DFT results

formula & system & theory & lowest Zr–O(carboxyl) Wiberg bond index & highest Wiberg bond index for coordination of the ligand's carboxyl oxygen to zirconium & Zr–OH Wiberg bond index (min) & greatest Wiberg bond index from Zr to a hydroxido ligand & lowest Zr–O(H2O) WBI & highest WBI among the Zr–H2O bonds \\
\hline
[Zr(C$_{3}$H$_{2}$O$_{4}$)(OH)$_{2}$(H$_{2}$O)$_{3}$] in aqueous solution & distorted pentagonal bipyramidal, singlet, ligand bound by 2 carboxyl O; ligand, in any protonation state: malonate & ωB97M-V/SMD//B3LYP-D4 with no outer waters & 0.49 & 0.51 & 0.78 & 0.89 & 0.29 & 0.31 \\